Formula; Space group; Case; Method; Result
Pt₅PdSe₁₂; No. 12; -; rev-vdW-DF2; N(E) within ~0.4 eV of E_F 0.290 states/eV per atom
NbSn₃S₂Se₆; No. 10; [001] axis strained uniaxially by -1.5%; HSE06; N(E) within ~0.4 eV of E_F 0.125 states/eV per atom
V₃Cr₄; No. 148; uniaxial strain ∥ [0001]: +1%, transverse dimensions constant; r²SCAN; "N(E) within ~0.4 eV of E_F 0.886 states/eV per atom; energy relative to the unstrained structure 1.084 meV/atom; stress along the uniaxial loading direction (positive for tension) 2.858 GPa"
Fe₃Ir₂PdNi₆; No. 25; biaxially strained by +1.2% in the (001) plane; PBEsol; "N(E) within ~0.4 eV of E_F 1.043 states/eV per atom; DOS spin polarization near E_F -28.21 %; largest on-site spin moment 2.978 μB; energy relative to the unstrained structure 3.035 meV/atom; average in-plane stress (tensile positive) 3.398 GPa"
As₃Al₅N₇P; No. 156; in the In₃Al₅N₇P lattice; HSE06; N(E) within ~0.4 eV of E_F 0.105 states/eV per atom
Sr3Cu2Fe2O5S2; I4/mmm; +1% biaxial strain in the (001) plane; PBEsol; "N(E) within ~0.4 eV of E_F 0.319 states/eV per atom; DOS spin polarization near E_F -26.25 %; largest on-site spin moment 3.102 μB; energy relative to the unstrained structure 1.633 meV/atom; average in-plane stress (tensile positive) 1.943 GPa"
Sc₆AlGaO; No. 131; -; r²SCAN; "N(E) within ~0.4 eV of E_F 0.970 states/eV per atom; energy relative to the F4̄3m ordering 0.092 meV/atom"
Tl2Te5; C2/c; -; rev-vdW-DF2; N(E) within ~0.4 eV of E_F 0.413 states/eV per atom
Mn2CoPd9; I4/mmm; I4/mmm order with 67% unlike pairs; r²SCAN; "N(E) within ~0.4 eV of E_F 0.776 states/eV per atom; DOS spin polarization near E_F -29.46 %; largest on-site spin moment 4.095 μB"
Ir₃Co₁₃; No. 35; -; BEEF-vdW; "N(E) within ~0.4 eV of E_F 1.099 states/eV per atom; DOS spin polarization near E_F -26.30 %; largest on-site spin moment 1.730 μB"
orthorhombic MnAl₆; -; [001] axis strained uniaxially by -1.5%; PBEsol; "N(E) within ~0.4 eV of E_F 0.346 states/eV per atom; energy relative to the unstrained structure 1.565 meV/atom; stress along the uniaxial loading direction (positive for tension) -2.258 GPa"
Y₄Ir₇Pb₆; No. 229; -; r²SCAN+SOC; N(E) within ~0.4 eV of E_F 0.394 states/eV per atom